DFT results

* amorphous indium-gallium oxide (1:5 In:Ga), O atom (bonded to 3 Ga; 2.92 Å from the defect) at interstitial H (charge -1; as a hydroxyl; nearest metals Ga at 2.4 Å, Ga at 2.6 Å, Ga at 2.7 Å, Ga at 2.7 Å and Ga at 2.8 Å): LAK on r2SCAN geometries (remark: such values missed their lab check; a learned potential made the glass; metals trap two of the electrons, and in HSE06 such forms are almost never as stable as charge +1; the sign means little, as η is near 1) ¹⁷O NMR quadrupolar coupling parameter C_Q -5.09 MHz
* individual In adatom at the Hf(0001) B-step with triangular microfacets: RPBE (remark: the same calculation in r2SCAN+rVV10 missed its lab check on barriers; the program warned about an electronic state) hopping activation energy along the base of the step 0.279 eV
* Y,P-codoped polar orthorhombic HfO2 (Pca2₁) with 6.25% Y and 6.25% P on the cation sites, no applied stress, one SQS realization with cell contents Hf28Y2P2O64: LDA (remark: not checked against measurements) ε∞ (mean) 4.94
* SiO2 on 4H-SiC(1-100), O atom (bonded to 3 Si at 1.72 to 1.84 Å; 4.8 Å from the defect's centre; 5.9 Å into the amorphous SiO2 from the other interface) at an O vacancy (charge +2; 4.6 Å into the amorphous SiO2 from the interface) in a stack: PBEsol ΔSCF on HSE06 geometries (remark: atoms' shifts narrowly missed their lab check; one small model of the interface; atoms move off their sites) final-state term of ΔEB(O 1s) relative to the same atom in the defect-free model -0.41 eV
* B3 AlAs, Ti replacing Al (TiAl), total spin moment of 0 μB in the +1 charge state and 1 μB in the 0 charge state: r2SCAN (remark: such barriers missed their lab check, and real ones can be far lower) Eb,n (classical, CC diagram, q = +1 before capture) 1.54 eV, Marcus barrier height for electron trapping at the defect with charge +1 1.36 eV, classical hole capture barrier at charge 0 from the configuration coordinate diagram 0.63 eV, Eb (Marcus), hole capture, q = 0 0.58 eV
* aqueous conversion of [Fe(C7H4O3)(H2O)4]⁺ (octahedral, sextet, ligand bound by 1 carboxyl O and 1 phenolic O) to [Fe(C7H5O3)(OH)(H2O)3]⁺ (octahedral, sextet, ligand bound by 1 carboxyl O and 1 phenolic O, protonated at carboxyl O), balanced by liquid water; ligand, in any protonation state: salicylate: LC-ωPBE-D3(BJ)/SMD//B3LYP-D4 with no outer waters (remark: not checked against measurements) standard Gibbs free energy change at 25 °C 20.5 kJ mol⁻¹
* amorphous Al2O3 on an amorphous InGa3Zn2O8 substrate, O atom (bonded to 2 Al at 1.74 to 1.82 Å and 1 Ga at 1.83 Å; 4.8 Å from the defect's centre; 0.2 Å into the amorphous Al2O3 from the interface) at an O vacancy (charge 0; 0.2 Å into the amorphous InGa3Zn2O8 from the interface) in a stack: r2SCAN ΔSCF on HSE06 geometries (remark: atoms' shifts narrowly missed their lab check; one small model of the interface) ΔEB(O 1s) relative to the same atom in the defect-free system 0.28 eV
* initially bare ZrN(100), after adsorbing 9.5 Cl per nm², 0.84 nm² cell: RPBE//r2SCAN+rVV10 work function 5.75 eV, work-function difference, modified minus unmodified surface 3.62 eV
* amorphous In-Ga-Zn-O (In:Ga:Zn = 2:3:1), O atom (bonded to 1 In and 2 Ga; 3.16 Å from the defect) at an O vacancy holding one H (charge +1; as H on metal; the missing O was bonded to 1 In, 2 Ga and 1 Zn; nearest metals Ga at 2.0 Å, Zn at 2.1 Å, In at 2.3 Å, Ga at 2.4 Å and Ga at 3.4 Å): HSE06 on r2SCAN geometries (remark: such values missed their lab check; a learned potential made the glass; includes a lasting rearrangement of the glass) ¹⁷O NMR quadrupolar coupling parameter C_Q 5.59 MHz
* HfO2/SiO2 on Si0.75Ge0.25(001) strained to Si, Si atom (bonded to 1 H at 1.49 Å, 2 O at 1.63 Å and 1 Ge at 2.46 Å; bonded to the added H; 0.5 Å into the amorphous SiO2 from the Si0.75Ge0.25/SiO2 interface at the channel's upper face) at interstitial H (charge 0; spin moment 1 μB; 1.4 Å into the amorphous SiO2 from the Si0.75Ge0.25/SiO2 interface at the channel's upper face) in a stack: HSE06 (remark: one small model of the interface; the alloy is an ordered stand-in) ground-state Si partial charge from intrinsic atomic orbitals 1.17 e
* 4H-SiC (space group P63mc), B on C's site next to S on C's site, 4H polytype, charge 0, spin 1/2, on the hexagonal site of C and the quasi-cubic site of C, about C1 symmetry, nucleus: Si with 4 C at 1.88 to 1.90 Å, 2.73 Å from the atom with the most spin: HSE06 (remark: probably depends on the cell's size; the isotropic part lacks core polarization) weakest principal silicon-29 hyperfine coupling 0.41 MHz, intermediate-magnitude principal value of the ²⁹Si hyperfine tensor 7.12 MHz, silicon-29 hyperfine interaction along the principal axis of strongest coupling 7.53 MHz
* Co substituting for Ru at the Σ7 (321)[-111] symmetric tilt grain boundary in CsCl-type RuAl, A = 1.00 nm² per solute: RPBE (remark: not checked against measurements) minimum segregation energy over all sites, relative to a substitutional site in bulk RuAl (negative if bound) -0.30 eV
* dimerized Si(100) (2×1) with a monolayer of H, one on each dimer atom, N atom (in C9H17N2Zr; bonded to 2 C and Zr; one of 2 alike) of the adsorbed product of the step Si-H* + ZrCp(NMe2)3 → Si-Zr(C5H5)(NMe2)2* + HNMe2, θ = 0.85 nm⁻²: r2SCAN+rVV10 (remark: the product may have lower forms) bond length d(N-C) 1.45 Å, bond length d(N-Zr) 2.05 Å, vertical distance above the highest heavy atom of the adsorbate-free surface 3.4 Å
* 2H-MoSe2 (P63/mmc) with V on 4.17% of the Mo sites (6.7×10²⁰ cm⁻³), bulk layered crystal, periodic array of neutral dopants, at the undoped r2SCAN+rVV10 lattice, no spin-orbit coupling: r2SCAN on r2SCAN+rVV10 geometries (remark: not checked against measurements) energy of the VBM above the Fermi level for the undoped host at the same hole concentration, assuming rigid bands 0.287 eV, density of states at the Fermi energy for a rigid-band model of the pristine host with equal hole density 3.8e+21 per eV per cm³
* cubic NiSi2 (space group No. 225), added Ir atom, Ni-site kick-out, with the displaced Ni kept in the cell: r2SCAN Ir Bader charge -2.28 e, μ(Ir) 0 μB, relaxation volume 12.4 Å3, minimum Ir-Si distance 2.42 Å, minimum Ir-Ni distance 2.81 Å
* amorphous indium-gallium oxide (1:1 In:Ga), Ga atom (bonded to 4 O; 3.92 Å from the defect) at an O vacancy holding one H (charge -1; as H on metal; the missing O was bonded to 3 In and 1 Ga; nearest metals Ga at 1.5 Å, In at 2.4 Å, In at 2.4 Å, In at 2.5 Å and Ga at 3.6 Å): LAK on r2SCAN geometries (remark: such values missed their lab check; a learned potential made the glass; it may ionize in a larger cell; metals trap two of the electrons, and in HSE06 such forms are almost never as stable as charge +1) gallium-71 quadrupolar coupling C_Q 18.3 MHz
* HfO4Zr (space group No. 7), Ge replacing Hf (GeHf), total spin moment of 1 μB in the +1 charge state and 0 μB in the 0 charge state: r2SCAN (remark: such barriers missed their lab check, and real ones can be far lower) Eb,n (classical, CC diagram, q = +1 before capture) 1.78 eV
* Ru(0001) with no preadsorbed species, band of the symmetric N-C stretch of CH3 bonded to N (one mode per cell) at the reacting site after the step SiMe3* → SiMe2* + Me* (earlier: SiMe3(NMe2) dissociates at its bond to NMe2), in-plane cell area of 1.0 nm²: rev-vdW-DF2 (remark: the product may have lower forms) mean length of the bonds involved in the stretch 1.467 Å
* tetragonal AlInP2 (space group No. 115), Ir replacing In (IrIn): HSE06 nearest-neighbour distance dNN of Ir (neighbour: P), charge +2 2.28 Å, displacement of Ir from the lattice site in charge state +2 0.02 Å, nearest-neighbour distance dNN of Ir (neighbour: P), charge +1 2.30 Å, displacement of Ir from the lattice site in charge state +1 0.02 Å, nearest-neighbour distance dNN of Ir (neighbour: P), charge 0 2.31 Å, displacement of Ir from the lattice site in charge state 0 0.03 Å
* amorphous gallium-zinc oxide (2:1 Ga:Zn), O atom (neighbours Ga at 1.82 Å (which has 4 O), Ga at 1.92 Å (5 O), Ga at 1.94 Å (4 O); 2.7 Å from the defect) at an O vacancy (charge 0; the missing O was bonded to 2 Ga and 1 Zn; nearest metals Zn at 1.5 Å, Ga at 1.6 Å, Ga at 1.8 Å, Ga at 3.1 Å and Ga at 3.3 Å): LAK on r2SCAN geometries (remark: such values missed their lab check; a learned potential made the glass) ¹⁷O NMR quadrupolar coupling parameter C_Q 4.34 MHz, asymmetry ηQ of the quadrupole coupling tensor 0.71
* N on O's site in amorphous Ga-Zn oxide (Ga:Zn = 1:1), at an O site originally bonded to Ga at 1.86 Å, Ga at 1.87 Å, Zn at 1.93 Å: HISS (remark: a learned potential made the glass; not checked against measurements, and a related check on crystals missed; a single hole may be bound too weakly; one site in one model) effective U of the defect 1.19 eV
* individual Bi atom on an uncovered NiAl(110) substrate: r2SCAN+rVV10 shortest adatom–Ni bond length at the global-minimum site 2.63 Å, had at the global-minimum site (zero at the clean surface's outermost atom) 2.03 Å, net atomic charge from Bader analysis at the most stable site -0.23 e, adatom spin moment magnitude (Hirshfeld) at the preferred adsorption site 0.00 μB
* interstitial hydrogen near the interface between amorphous HfO2 and the underlying amorphous Al2O3, site in a-Al2O3 at 1.9 Å from interface no. 1, bound to 1 O in the +1 state and to 2 Al in the -1 state: r2SCAN (remark: one site in one model; a metastable level in HSE06; the H stays a proton, with its electrons on the stack's own atoms; not converged with the cell's size; the same calculation in HSE06 missed its lab check) (0/-1) charge transition level above the VBM of amorphous HfO2 1.70 eV
* antiferrodistortive O3SrTi, Ta replacing Ti (TaTi), charge +1, atom: O with 1 Ta at 1.97 Å, 1 Ti at 2.00 Å and 4 Sr at 2.67 to 2.94 Å, 2.0 Å from the defect: r2SCAN ΔSCF (remark: such values missed their lab check) O 1s XPS chemical shift vs. the equivalent site in the defect-free crystal 0.40 eV, O 1s XPS chemical shift vs. the mean of all oxygen sites in the defect-free crystal 0.40 eV, initial-state O 1s binding-energy shift with respect to the corresponding site in the pristine crystal 0.24 eV, final-state relaxation contribution to the O 1s BE shift from the perfect-lattice value at the same site 0.16 eV